[r2SCAN] Si1 Zn4 (Im-3m), cell parameters taken from Au4Si: avg. NN distance rNN = 2.505 angstrom, average distance from the Zn site to its 2 nearest neighbors = 2.505 angstrom
[r²SCAN+D4] Sr2MgCu (Cmmm): DOS within ~0.4 eV of EF = 0.811 states/eV per atom
[PBEsol] Cu1 Ga1 Hg2 S1 Te3 (P1): heat of formation = -0.23 eV atom⁻¹
[LDA] Cd1 I2 O2 Pb2 (C2/m): volume per atom = 24.2 A^3/atom